Computed values

Calculations on PdTe₂ (C2/m) with r²SCAN+rVV10 yield a reflectance (450 nm) of 58 %, a reflectance (550 nm) of 64 %, a reflectance (633 nm) of 66 % and a reflectance (650 nm) of 65 %.